DFT results

When the etch step (*O)3Si(CH3) + HF(g) + HF(g) → (*O)3SiF + CH4(g) + HF(g) (HF replacing CH3, with a second HF as the proton's relay) on a-SiO2 surface at a coverage of 4.1 Si-CH3 nm⁻² (initial d(Si-O) = 1.62, 1.64, 1.67 Å and d(Si-C) = 1.85 Å at the reacting Si, 1.85 Å bond broken, cell area 1.45 nm²) is calculated with HSE06-D3(BJ)//r2SCAN+rVV10 with a CCSD(T) cluster correction (remark: r2SCAN+rVV10 missed its lab check on barriers; may include the release of crowding strain; one patch of a glass that a learned potential made; one site of one small amorphous model), the E(TS) − E(adsorbed reactants) is 2.67 eV, the saddle-point energy relative to the separated-reactant asymptote is 1.90 eV and the reverse barrier height measured from the adsorbed product state is 3.95 eV.

We ran HSE06-D3(BJ)//r2SCAN+rVV10 on the reaction O-Hf(NMe2)3* + H2O → O-Hf(NMe2)2(OH)* + HNMe2 (co-reactant's ligand exchange; following O-H* + Hf(NMe2)4 → O-Hf(NMe2)3* + HNMe2; the grafted Hf is bonded to one O and two OH of the surface) on hexagonal La2O3(0001) hydroxylated to 10.0 OH/nm² (1.20 nm² surface cell) (remark: r2SCAN+rVV10 missed its lab check on barriers; a higher saddle may lie on the way; the saddle covers only a later part of the step) and found that its E_act, measured from the start of the reaction coordinate is 0.68 eV, its ΔETS with reactants at infinite separation as reference is -0.67 eV, its activation energy of the reverse reaction starting from the adsorbed products is -0.01 eV and its overall reaction barrier, maximum energy rise from any state to a subsequent state, including product desorption is 0.72 eV.

We ran HSE06-D3(BJ)//r2SCAN+rVV10 with a ωB97M-V cluster correction on the reaction N-SiH2Cl* + NH2 → N-SiHCl* + NH3 (hydrogen abstraction by a radical; following N-H* + SiH2Cl2 → N-SiH2Cl* + HCl; the grafted Si is bonded to one NH of the surface) on β-Si3N4(0001) with 6.0 NH2 and 6.0 NH per nm² (1.50 nm² cell) (remark: not checked against measurements) and found that its E(TS) − E(adsorbed reactants) is 0.23 eV, its saddle-point energy relative to the reactant asymptote is 0.02 eV, its Ea,rev (from adsorbed products) is 1.01 eV and its effective barrier with desorption included (largest climb from any state to a later one along the reaction path) is 0.23 eV.

We ran rev-vdW-DF2//r2SCAN+rVV10 on the reaction Hf(MeCp)2Me(OMe) → Hf(MeCp)2(OMe)* + Me* (Hf(MeCp)2Me(OMe) = methoxo(methyl)bis(methylcyclopentadienyl)hafnium) at a full inhibitor layer of acetic acid (bound by AcOH → C2H3O2* + ½ H2; 7.4 per nm²) on bare W(110) (1.48 nm² cell) (remark: not checked against measurements; from a constrained structure, not a true saddle; its electronic state is in doubt) and found that its ETS − EIS, with the adsorbed state as initial state (IS) is 7.31 eV.

We ran r2SCAN+rVV10 on the reaction SiH4(g) + H* → SiH3* + H2(g) (exchange with a surface group; the molecule's Si atom gives one of its own H atoms to the leaving group, and takes the surface's) at a surface Si atom on H-terminated Si(001)-(2×1) under −3.0% in-plane strain (2.22 nm² surface cell) (remark: not checked against measurements) and found that its surface reaction barrier from the adsorbed reactant, E_act is 2.35 eV, its ΔETS with reactants at infinite separation as reference is 2.21 eV, its activation energy of the reverse reaction starting from the adsorbed products is 2.41 eV and its overall reaction barrier, maximum energy rise from any state to a subsequent state, including product desorption is 2.35 eV.

We ran r2SCAN+rVV10 on the reaction O-H* + Hf(NMe2)4 → O-Hf(NMe2)3* + HNMe2 (first ligand exchange) on hydroxylated monoclinic HfO2(-111) with 2.3 terminal and 2.3 bridging OH/nm² (1.31 nm² surface cell) (remark: this method missed its lab check on barriers) and found that its surface reaction barrier from the adsorbed reactant, E_act is 0.04 eV, its ΔETS with reactants at infinite separation as reference is -3.08 eV and its activation energy of the reverse reaction starting from the adsorbed products is 0.33 eV.

We ran rev-vdW-DF2 on r2SCAN+rVV10 geometries on the reaction Si-O + H2O → Si-OH + H-O of one molecule with one Si-O bond in amorphous Al2SiO5 (at one 1.66 Å bond picked as typical, with the attacked Si bonded to 4 O, and the leaving O to 1 Si and 2 Al at angles of 106° and 116° to the bond) (remark: barely checked against measurements; a learned potential made the glass; other bonds change too; probably about 0.2 eV too low, to judge by coupled cluster on molecules; the search is unsure in glasses with a metal; the highest of 2 saddles; includes the molecule's move from another atom, where it may react more easily; the attacked bond doesn't fully break; a higher saddle may lie on the way) and found that its energy barrier relative to the most stable pre-reaction complex at the bond is 2.02 eV.

When the reaction Al(CH3)3(g) + H* → Al(CH3)2* + CH4(g) (exchange with a surface group; the molecule's C atom bonds to the surface group's H atom, and the rest of the molecule stays on the surface) at a surface N adatom on H-terminated GaN(0001)-(2×2) with N adatoms (1.05 nm² surface cell) is calculated with ωB97M-V//r2SCAN+rVV10 (remark: not checked against measurements; a lower path may exist), the surface reaction barrier from the adsorbed reactant, E_act is 1.17 eV, the ΔETS with reactants at infinite separation as reference is 0.06 eV, the activation energy of the reverse reaction starting from the adsorbed products is 1.65 eV and the overall reaction barrier, maximum energy rise from any state to a subsequent state, including product desorption is 1.17 eV.

We ran r2SCAN+rVV10 on the reaction MoCl5 → MoCl4* + Cl* at a full inhibitor layer of butanal (bound by butanal → C4H7O* + ½ H2; 5.6 per nm²) on clean (100)-oriented TiN surface (1.78 nm² supercell) (remark: not checked against measurements; from a constrained structure, not a true saddle; the adsorbed precursor is ionized, so this holds only at about one per cell; the inhibitors move aside, over an unknown barrier; the top may be a constrained point on the way into the layer) and found that its ETS − EIS, with the adsorbed state as initial state (IS) is 0.44 eV.

When the reaction GeH3* + H* → GeH2* + H2(g) (elimination from an adsorbed fragment; the group's H leaves with the other site's H) at the two atoms of one dimer (Ge-GeH3 and Ge-H) on otherwise H-covered Si(001) with a (2×1) reconstruction (2.36 nm² surface cell) is calculated with r2SCAN+rVV10 (remark: not checked against measurements; may be too high, as the path was followed without spin), the activation energy is 2.19 eV.

When the reaction C4H12NOSi* + H2O → C4H13NOSi + OH* at a full inhibitor layer of bis(dimethylamino)dimethylsilane (bound by SiMe2(NMe2)2 + H* → SiC4H12N* + C2H7N; 1.4 per nm²) on Cu2O(100) with a bridging OH density of 5.6 nm⁻², as a model of the native oxide on Cu (1.43 nm² supercell) is calculated with rev-vdW-DF2//r2SCAN+rVV10 (remark: r2SCAN+rVV10 missed its lab check on layers' densities and losses; the saddle may be that of another motion), the ETS − EIS, with the adsorbed state as initial state (IS) is 1.41 eV and the ΔE‡ relative to the separated reactants is 0.86 eV.

When the reaction N-H* + GeH4 → N-GeH3* + H2 on amorphous Si2N2O (1.7 NH2/nm², 3.4 OH/nm², 3.4 NH/nm²) (1.18 nm² supercell) is calculated with ωB97M-V//r2SCAN+rVV10 (remark: r2SCAN+rVV10 missed its lab check on barriers; its edge-sharing tetrahedra may be unusually reactive; one patch of a glass that a learned potential made; the slab has a lower form), the ETS − EIS, with the adsorbed state as initial state (IS) is 1.97 eV and the ΔE‡ relative to the separated reactants is 1.64 eV.

We ran r2SCAN+rVV10 on the etch step HF(g) → F (on 3 Y) + H (on 1 O) (HF splitting its H-F bond, starting over Y and O) on bare (111) facet of bixbyite-structured Y2O3 (1.94 nm² surface cell) (remark: not checked against measurements; no saddle was found) and found that its transition-state energy relative to the initial state of the path is 0.00 eV.

We ran optB88-vdW//r2SCAN+rVV10 on the reaction Ru(tmm)(CO)3 → C7H5O3Ru* + H* (by C-H scission; Ru(tmm)(CO)3 = tricarbonyl(trimethylenemethane)ruthenium) on bare Ru(0001) (1.01 nm² cell) (remark: r2SCAN+rVV10 missed its lab check on barriers; the adsorbed molecule has a nearly broken bond) and found that its ETS − EIS, with the adsorbed state as initial state (IS) is 0.48 eV.

When the reaction Cl* + H* → HCl(g) (recombinative desorption) at neighbouring atoms of two dimers in one row (Ge-Cl and Ge-H) on otherwise clean Si0.75Ge0.25(001)(2×1) of an unrelaxed epilayer lattice-locked to silicon, −1.0% biaxial strain (2.36 nm² surface cell) is calculated with RPBE//r2SCAN+rVV10 (remark: r2SCAN+rVV10 missed its lab check on barriers; one random arrangement of the alloy; the saddle may be that of another motion), the activation energy is 1.13 eV, the activation energy of the reverse reaction starting from the adsorbed products is 0.10 eV and the overall reaction barrier, maximum energy rise from any state to a subsequent state, including product desorption is 1.13 eV.

We ran ωB97M-V//r2SCAN+rVV10 on the reaction CH3* + H* → CH4(g) (recombinative desorption) at two bonded surface atoms (Ga-CH3 and N-H) on otherwise adsorbate-free In0.25Ga0.75N(10-10) surface (1.39 nm² surface cell) (remark: r2SCAN+rVV10 missed its lab check on barriers; one random arrangement of the alloy) and found that its activation energy is 2.58 eV and its activation energy of the reverse reaction starting from the adsorbed products is 1.18 eV.

We ran HSE06-D3(BJ)//r2SCAN+rVV10 on the reaction HfCl4 → HfCl3* + Cl* (dissociative adsorption) on TiO2 (anatase, clean (101) surface) (1.16 nm² surface cell) (remark: r2SCAN+rVV10 missed its lab check on barriers; a higher saddle may lie on the way) and found that its surface reaction barrier from the adsorbed reactant, E_act is 1.03 eV, its ΔETS with reactants at infinite separation as reference is -1.87 eV and its Ea,rev is 0.26 eV.

We ran rev-vdW-DF2//r2SCAN+rVV10 on the reaction PhCOOH → C7H5O2* + H* (by C-H scission; PhCOOH = benzoic acid) on bare molybdenum(110) (1.12 nm² supercell) (remark: r2SCAN+rVV10 missed its lab check on barriers) and found that its ETS − EIS, with the adsorbed state as initial state (IS) is 0.98 eV and its ΔE‡ relative to the separated reactants is -2.80 eV.

We ran ωB97M-V//r2SCAN+rVV10 on the ligand transfer O* + NbF5 → O-NbF4* + F*, which hands F to a top Ga atom (originally bonded to 3 O) on bare beta-Ga2O3(010) (1.37 nm² surface cell) (remark: not checked against measurements; a higher saddle may lie on the way; a ligand has nearly transferred in the adsorbed state; the saddle may be that of another motion; the surface is metastable, as it has a lower form) and found that its forward activation barrier starting from the adsorbed reactant is 0.21 eV.

When the reaction C3H8(g) → CH(CH3)2* + H* (dissociative adsorption) at two neighbouring top atoms (bare C and bare C) on otherwise H-passivated 4H-SiC(000-1) (0.98 nm² surface cell) is calculated with rev-vdW-DF2//r2SCAN+rVV10 (remark: r2SCAN+rVV10 missed its lab check on barriers; a lower path may exist; a spin crossing wasn't calculated), the surface reaction barrier from the adsorbed reactant, E_act is 0.37 eV, the ΔETS with reactants at infinite separation as reference is 0.06 eV, the Ea,rev is 3.14 eV and the effective energy barrier (largest climb from any state to any later state on the path) is 0.37 eV.

When the etch step *InCl2 + Cl2(g) → *InCl2-Cl + Cl (on 1 As and 1 In) (Cl2 splitting its Cl-Cl bond; once the site has reacted with 2 Cl2) on In0.5Ga0.5As(110) at zero adsorbate coverage (1.46 nm² surface cell) is calculated with r2SCAN+rVV10 (remark: not checked against measurements; a barrierless path may exist; a lower path may exist; a surface atom is also pulled from its site; the alloy is an ordered stand-in; the saddle may be that of another motion), the ETS − E_intermediate is 0.30 eV, the saddle-point energy relative to the separated reactants is -0.47 eV and the overall activation barrier (maximum energy increase from any state to a subsequent one) is 0.30 eV.

We ran r2SCAN+rVV10 on the reaction B2H6(g) → BH3* + BH3(g) (dissociative adsorption; one BH3 stays on the Si atom) at the two atoms of one dimer (bare Si and bare P) on otherwise H-covered Si(001) with a (2×1) reconstruction (2.36 nm² surface cell) (remark: this method missed its lab check on barriers; a lower path may exist; no saddle was found) and found that its surface reaction barrier from the adsorbed reactant, E_act is 1.36 eV and its overall reaction barrier, maximum energy rise from any state to a subsequent state, including product desorption is 1.36 eV.

We ran RPBE//r2SCAN+rVV10 on the reaction SiH2Cl2(g) → SiH2Cl* + Cl* (dissociative adsorption) at the two atoms of one dimer (bare Si and bare Si) on H-precovered Si(001)-(2×1), reaction site excepted, with one Sb atom as the nearest non-bonded top-layer neighbour of like type (no H bonded to Sb, surface unit cell of 2.36 nm²) (remark: r2SCAN+rVV10 missed its lab check on barriers) and found that its surface reaction barrier from the adsorbed reactant, E_act is 0.09 eV, its ΔETS with reactants at infinite separation as reference is 0.19 eV, its Ea,rev is 1.87 eV and its effective energy barrier (largest climb from any state to any later state on the path) is 0.19 eV.

When the reaction Al(CH3)3(g) + H* → Al(CH3)2* + CH4(g) (exchange with a surface group; the molecule's C atom bonds to the surface group's H atom, and the rest of the molecule stays on the surface) at a surface N atom on H-covered AlN(000-1) surface (H-covered to 0.75 monolayer, 1.00 nm² periodic surface cell) is calculated with r2SCAN+rVV10 (remark: not checked against measurements), the surface reaction barrier from the adsorbed reactant, E_act is 1.35 eV, the ΔETS with reactants at infinite separation as reference is -0.90 eV and the activation energy of the reverse reaction starting from the adsorbed products is 0.96 eV.

We ran r2SCAN+rVV10 on the reaction SiH2(NEt2)2 → C8H21N2Si* + H* (by C-H scission; SiH2(NEt2)2 = bis(diethylamino)silane) on bare copper(111) (1.48 nm² supercell) (remark: this method missed its lab check on barriers) and found that its ETS − EIS, with the adsorbed state as initial state (IS) is 1.04 eV and its ΔE‡ relative to the separated reactants is -0.75 eV.

We ran rev-vdW-DF2//r2SCAN+rVV10 on the reaction GeH3* → GeH* + H2(g) (elimination from an adsorbed fragment; the group's H leaves with one of its own H atoms) at two bonded surface atoms (Ge-GeH3 and Ge-H) on otherwise H-covered Ge(110) (1.36 nm² cell) (remark: not checked against measurements; a higher saddle may lie on the way; a lower path may exist; the saddle covers only part of the step; the surface rearranged as it relaxed) and found that its activation energy is 1.54 eV and its activation energy of the reverse reaction starting from the adsorbed products is 0.37 eV.